Computed values

Task: estimate the GGA-PBEsol result for Co2NiPt [Pmmm].
Answer: heat of formation -0.03 eV atom⁻¹

Q: What does GGA-PBEsol give for GaLiSe2 [Ima2]?
A: The heat of formation is -0.81 eV atom⁻¹.

Task: estimate the PBE+D3(BJ) result for CdGeO2Cl2 [Pmm2].
Answer: heat of formation -1.14 eV atom⁻¹

Task: estimate the GGA-PBE result for HfO8Ti2Zr [P422] (remark: doubtful: it includes the strain energy of another functional's geometry).
Answer: heat of formation -3.39 eV atom⁻¹

Task: estimate the AM05 result for ReSnTe4 [P-6m2] (remark: doubtful: it includes the strain energy of another functional's geometry).
Answer: heat of formation 0.17 eV atom⁻¹

Task: estimate the PET-MAD-S 1.6 (machine-learned potential) result for Cs2Se [P6_3/mmc].
Answer: heat of formation -1.27 eV atom⁻¹

Q: What does GGA-PBE give for ordered Mg0.25Zn0.75Se [R-3m]?
A: The heat of formation is -0.60 eV atom⁻¹.

Q: What does GGA-PBE give for CoRh [R-3m]?
A: The heat of formation is 0.07 eV atom⁻¹.